Computed values

Dy₂ScInO in P4/mmm
functional: DFT-HSE06
computed band gap: 0.00 eV

In₂SbP in P-4m2
functional: PET-MAD-S 1.6+D3(BJ) (machine-learned potential)
shear modulus (Hill average): 24.20 GPa
Young's modulus (Hill average): 63.20 GPa
elastic constant C11: 92.26 GPa
elastic constant C12: 26.54 GPa
elastic constant C13: 43.72 GPa
elastic constant C33: 76.44 GPa

Al₇As₅Sb₂ in R3m
functional: HISS
volume: 24.4 Å³ per atom

Al₃BP₃N in Pmm2
functional: DFT-HSE06
mean electron mass: 0.61 electron masses

Cs₂PtF₄Cl₂ in I4/mmm, uniaxial [001] strain of -1%
functional: DFT-r2SCAN
mean transverse strain: 0.141 %

CdHgZn₂Se₄ in P-42m
functional: DFT-HSE06
energy of formation: -0.69 eV per atom

InGeGaTe3 in I4mm, -1% biaxial strain in the (100) plane
functional: PET-OMat-S (machine-learned potential)
energy relative to the unstrained cell: 1.040 meV/atom
mean in-plane stress, positive in tension: -0.566 GPa

CN6O in Pnma, at 8 GPa
functional: B3LYP
computed band gap: 4.82 eV

SrLiN in I4mm
functional: DFT-HSE06
volume: 15.9 Å³ per atom

ScGeIO6 in P312
functional: MACE-MPA-0 (machine-learned potential)
energy of formation: -1.49 eV per atom

TaTiZn₄ in Pmmm
functional: HSE03
computed band gap: 0.00 eV

Ba2SrSeO6 in Fm-3m
functional: r²SCAN+D3(BJ)-ATM
lowest optical phonon at the zone centre (negative if imaginary): 67.67 cm⁻¹
mean electronic relative permittivity: 3.822
long-wavelength refractive index (mean over directions): 1.955
birefringence (extraordinary less ordinary index): 0.000

HfTaWMo in Cmm2, at the lattice parameters of TiTaWMo
functional: DFT-HSE06
density of states within about 0.2 eV of the Fermi level: 0.699 states/eV per atom
mean Fermi velocity: 5.634 10⁵ m/s

HgAl2 in Fm-3m, on the lattice of AuAl2
functional: vdW-DF
lowest optical phonon at the zone centre (negative if imaginary): 239.7 cm⁻¹

Na₃Sr₃AsSb₂ in P-62m
functional: PET-OMat-S (machine-learned potential)
volume: 31.0 Å³ per atom

Ru₇Ir in Fmm2
functional: TPSS
computed band gap: 0.00 eV